Calculations on Ti_Hf in ferroelectric orthorhombic HfO₂ (charge +1, spin 1/2, about C1 symmetry, nucleus: O with 2 Hf at 2.13 to 2.26 Å, 1 Ti at 2.14 Å and 1 O at 2.29 Å, with the most spin) with PBEsol on HSE06 geometries (remark: a lower, rearranged state exists; the electron may be partly the host's own) yield a ¹⁷O hyperfine coupling (A_xx + A_yy + A_zz)/3 of -32.8 MHz, an axial component of the ¹⁷O hyperfine tensor, (A∥ − A_iso)/2 of -70.5 MHz, a nuclear quadrupole coupling constant of ¹⁷O of -6.25 MHz and a net spin within the atom's Voronoi cell of 0.463 electrons.